First-principles data

Formula; Space group; Functional; Enthalpy of formation [eV/atom]
Ag3CuZnBeSi2Se7S; P1, #1; DFT (r2SCAN); -0.49
BeScAlTiO6; P21/c; DFT (r2SCAN); -3.38